Calculated properties

crystal & system & method & remark & result \\
\hline
gas-phase reaction Hf(NEt2)4 + HF → HfF(NEt2)3 + HNEt2 & - & ωB97M(2)//PBE0-D3(BJ) & not checked against measurements; the reactants first form a complex; the barrier from the reactants' complex may be much higher & ΔH‡ (298 K), one step, relative to separated reactants -39.3 kJ mol⁻¹ \\
the gas-phase reaction MoO2Cl2 + HF → MoO2FCl + HCl & - & ωB97M-V//PBE0-D3(BJ) & not checked against measurements; the barrier from the reactants' complex may be much higher & ΔH‡ (298 K), one step, relative to separated reactants 38.4 kJ mol⁻¹; Δ‡G (one step, 298 K, 1 bar, from separated reactants) 81 kJ mol⁻¹; Δ‡G (one step, 500 K, 1 bar, from separated reactants) 111 kJ mol⁻¹; Δ‡G (one step, 700 K, 1 bar, from separated reactants) 141 kJ mol⁻¹ \\
the gas-phase protolysis MoOF4 + HN(CH3)2 → MoO(N(CH3)2)F3 + HF & - & PW6B95-D3(BJ)//ωB97X-D3(BJ) & the same calculation in ωB97M-V missed its lab check on activation energies & ΔH‡(298 K) relative to separated reactants on the singlet surface 24.1 kJ mol⁻¹ \\
the gas-phase reaction In(OEt)3 + H2O → In(OH)(OEt)2 + EtOH & - & PBE0-D3(BJ) & not checked against measurements; the saddle lies below the separated products; the reactants first form a complex; the barrier from the reactants' complex may be much higher & ΔH‡ (298 K), one step, relative to separated reactants -56.8 kJ mol⁻¹; Eyring activation entropy of one step at 298 K and 1 bar, with separated reactants as reference -159 J/(mol K) \\
gas-phase reaction MoF6 + Si(OH)(NH2)3 → Mo(OSi(NH2)3)F5 + HF & second reactant: a molecular model of a silanol on nitride; surface modeled: silicon nitride & PW6B95-D3(BJ)//ωB97X-D3(BJ) & not checked against measurements & ΔH‡(298 K) relative to separated reactants on the singlet surface 32.4 kJ mol⁻¹ \\
gas-phase reaction Sn(dmamp)2 + H2O → Sn(OH)(dmamp) + Hdmamp & dmamp: 1-dimethylamino-2-methyl-2-propoxo & ωB97M(2)//PBE0-D3(BJ) & not checked against measurements; the barrier from the reactants' complex may be much higher & ΔH‡ (298 K), one step, relative to separated reactants 39.2 kJ mol⁻¹ \\
gas-phase reaction SiH2Br2 + HF → SiHFBr2 + H2 & - & CCSD(T)//PBE0-D3(BJ) & not checked against measurements; the barrier from the reactants' complex may be much higher & ΔH‡ (298 K), one step, relative to separated reactants 137.7 kJ mol⁻¹ \\
gas-phase silylation reaction Hf(CH₃O)₄ + SiH₄ → Hf(CH₃O)₃(SiH₃) + CH₃OH & - & PBE0-D3(BJ)//ωB97X-D3(BJ) & not checked against measurements; the saddle lies below the separated products & ΔH‡(298 K) relative to separated reactants on the singlet surface 130.3 kJ mol⁻¹ \\